| Compound | Space group | System | Method | Remark | γ_surf [J m-2] |
|---|---|---|---|---|---|
| ScIn2Al3N6 | P31m | (10-10) surface, 9.8 Å film | PBEsol | - | 1.52 |
| FeLiP (100) | P4/nmm | 3.7 Å film | SevenNet-0 (machine-learned potential) | - | 1.31 |
| B19 TiPt | Pmma | (100) surface, 11.6 Å film | r2SCAN | doubtful: it includes the strain energy of another functional's geometry | 1.99 |
| Ge₂SSe (010) | Cm | 9.6 Å film | PBEsol | - | 0.38 |
| TiSe (100) | Pnma | 12.8 Å film | PBE | doubtful: it includes the strain energy of another functional's geometry | 1.47 |
| NiBaS₂ (001) | P4/nmm | 8.8 Å film | PBEsol | - | 0.28 |
| Hg₂As₃I (001) | C2/c | 16.6 Å film | PBE | - | 0.42 |
| In₂NP (110) | Pmc2₁ | 16.6 Å film | r²SCAN+D4 | doubtful: it includes the strain energy of another functional's geometry | 0.83 |
| Co3Fe | Pm-3m | (111) surface, 6.0 Å film | EAM (force field) | - | 1.81 |
| CuAlTe2 | I-42d | (110) surface, 6.4 Å film | PBEsol | - | 0.37 |
| ZnMgSSe (11-20) | P3m1 | 6.0 Å film | PBE | - | 0.35 |
| wurtzite AlN | P63mc | (10-10) surface, 5.4 Å film | PET-MAD-S 1.6 (machine-learned potential) | - | 2.21 |
| In2Ga3As5 | I-4m2 | (100) surface, 4.1 Å film | PBEsol | - | 0.51 |
| PbCdTe2 | R-3m | (10-10) surface, 6.5 Å film | r2SCAN | doubtful: it includes the strain energy of another functional's geometry | 0.27 |
| β-WP₂ (010) | - | 11.1 Å film | LDA | - | 1.82 |
| t-HfO₂ (100) | - | 7.0 Å film | PBE | doubtful: it includes the strain energy of another functional's geometry | 0.97 |